Computed values

When RuFe3Zn4 intermetallic (P4/mmm) is calculated with DFT-r2SCAN, the magnetic moment is 1.07 μ_B/atom.

When cesium calcium zinc sulfide (Cs2CaZn2S4) (C2/m) (+2% strain along the [010] axis, no transverse cell relaxation) is calculated with DFT-r2SCAN (remark: doubtful), the m_h* (harmonic average over directions) is 1.013 m0.

We ran PBEsol+DMFT on B2Co2LaLu2O3 (I4/mmm) (constrained to the LaY2Co2B2O3 lattice) and found that its largest long-lived d-shell local moment in the paramagnetic state is 0.059 μB, its largest instantaneous d-shell moment m_inst is 1.344 μB and its m*/m_band is 1.099.

When aluminum cobalt nickel carbide (AlCoNi2C) (P4/mmm) is calculated with DFT-r2SCAN, the E_f is -0.18 eV/atom.